Simulation summary

1. B–O hydrolysis assisted by NH$_{3}$(aq) in borosilicate glass modeled as the B(OH)$_{2}$–OSi(OH)$_{3}$ cluster, with 3 extra explicit water molecules and 1 M etchant, via an associative route: r2SCAN-D4/SMD//B3LYP-D4 (remark: this method missed its lab check; the change with temperature is unreliable) common logarithm of the transition-state theory (TST) rate per bond per second in 1 molar etchant at 80 °C 6.4
2. wet-etch reaction in which aqueous HF$_{2}$⁻ breaks the Si-Si bond of silicon modeled as a SiH$_{2}$(OH)-SiH$_{3}$ cluster, with 3 extra explicit water molecules and 1 M etchant, via an associative route: DLPNO-CCSD(T)/CBS//B3LYP-D4 plus ωB97M-V/SMD solvation (remark: this method missed its lab check; the change with temperature is unreliable) common logarithm of the transition-state theory (TST) rate per bond per second in 1 molar etchant at 80 °C 1.0
3. Ge–H bond cleavage by F⁻ in the germanium cluster model Ge(GeH$_{3}$)F$_{2}$–H in aqueous solution, with 3 extra explicit water molecules and 1 M etchant, via an associative route: LC-ωPBE-D3(BJ)/SMD//B3LYP-D4 (remark: this method missed its lab check; the change with temperature is unreliable; ωB97M-V's barriers for Ge and SiGe are far above those from measured etch rates) common logarithm of the transition-state theory (TST) rate per bond per second in 1 molar etchant at 80 °C -10.9
4. acid-hydrolytic rupture of the Si–N linkage of Si(NHSiH$_{3}$)$_{2}$F-NHSiH$_{3}$ (a molecular model of silicon nitride) by H$_{3}$O⁺ in aqueous media, with 3 extra explicit water molecules and 1 M etchant, via an associative route: r2SCAN-D4/SMD//B3LYP-D4 (remark: this method missed its lab check; the change with temperature is unreliable; ωB97M-V's Si-N barriers are far below those from measured etch rates) common logarithm of the transition-state theory (TST) rate per bond per second in 1 molar etchant at 80 °C 4.2, common logarithm of the transition-state theory (TST) rate per bond per second in 1 molar etchant at 160 °C 4.2
5. Si-O bond breaking (silylated oxide or low-k film cluster: SiF$_{3}$-OSi(CH$_{3}$)$_{3}$, etching species: OH⁻, solvent: water), with 3 extra explicit water molecules and 1 M etchant, via an associative route: LC-ωPBE-D3(BJ)/SMD//B3LYP-D4 (remark: this method missed its lab check; the change with temperature is unreliable) common logarithm of the transition-state theory (TST) rate per bond per second in 1 molar etchant at 80 °C 1.8
6. aqueous Hf–N bond cleavage by H2O in Hf(OH)$_{3}$-NHHf(OH)$_{3}$ (oxidized Hf nitride surface cluster), hydrolysis in pure H₂O, 3 explicit waters in addition to the reactants: ωB97M-V/C-PCM//B3LYP-D4 (remark: this method missed its lab check; the change with temperature is unreliable; the metal has fewer neighbors than in many solids, so may react far more easily than its film; the metal may hold too few waters; ωB97M-V's barriers on metals are below measured ones; forms with a further bridge, which can be much lower, were left out) lg(k/s⁻¹) per bond from Eyring theory in pure H2O at 80 °C 6.1, lg(k/s⁻¹) per bond from Eyring theory in pure H2O at 160 °C 7.5
7. aqueous cleavage of the Si-O bond of Si(OSiH3)2(CH3)-OSiH3 (a cluster model of a low-k organosilicate) by water (helped by NH4⁺), with 3 extra explicit water molecules and 1 M etchant, via an associative route: r2SCAN-D4/SMD//B3LYP-D4 (remark: this method missed its lab check; the change with temperature is unreliable) common logarithm of the transition-state theory (TST) rate per bond per second in 1 molar etchant at 80 °C -4.6
8. aqueous cleavage of the Si-C bond of SiF-CH2 at a corner of the cage Si4(CH2)6, whose other corners bear H (a cluster model of SiC) by OH⁻, with 3 extra explicit water molecules and 1 M etchant, via an associative route: ωB97M-V/C-PCM//B3LYP-D4 (remark: this method missed its lab check; the change with temperature is unreliable) common logarithm of the transition-state theory (TST) rate per bond per second in 1 molar etchant at 80 °C -4.9